Calculations on an isolated sheet of ordered W0.5Mo0.5O3 with PBEsol (remark: doubtful) yield an EA of 7.04 eV.